Calculated properties

Q: What does transition-state theory on optB88-vdW//r2SCAN+rVV10 give for the reaction O-H* + Hf(OtBu)4 → O-Hf(OtBu)3* + tBuOH (Hf(OtBu)4 = tetrakis(tert-butoxo)hafnium) at a full inhibitor layer of butylphosphonic acid (bound by BuPO3H2 + OH* → PC4H10O3* + H2O; 3.3 per nm²), less one molecule per cell, on a-HfO2 with a surface OH coverage of 6.7 per nm² (at a gas pressure of 10 Pa, in a 1.19 nm² simulation cell) (remark: not checked against measurements; a surface atom is drawn up, over an unknown barrier; an unconfirmed saddle; crowded by its periodic images; one patch of a glass that a learned potential made; the separated products may be too high; with estimated vibrations)?
A: The log10 of the net turnover frequency in s⁻¹ at 150 °C, neglecting competing reactions is -2.1, the log10 of the net turnover frequency in s⁻¹ at 250 °C, neglecting competing reactions is -0.2 and the log10 of the net turnover frequency in s⁻¹ at 350 °C, neglecting competing reactions is -0.4.

Q: What does transition-state theory on r2SCAN+rVV10 give for the reaction ZrCl4 → ZrCl3* + Cl* at a full inhibitor layer of (dimethylamino)trimethylsilane (bound by SiMe3(NMe2) → SiC5H14N* + ½ H2; 2.0 per nm²), less one molecule per cell, on bare W(110) surface (at a gas pressure of 10 Pa, in a 1.48 nm² simulation cell) (remark: not checked against measurements; with estimated vibrations)?
A: The Arrhenius parameter Ea for the rate constant from the adsorbed state at 250 °C is 0.41 eV, the log10 of the forward prefactor in s⁻¹ at 250 °C, with the adsorbed state as the initial state is 13.1, the log10 of the rate constant from the adsorbed state in s⁻¹ at 250 °C is 9.2, the common logarithm of the rate coefficient for the reverse process (per second) at 250 °C is 12.7 and the log10 of the site-normalised forward rate (s⁻¹) at 250 °C, reverse step neglected is 4.2.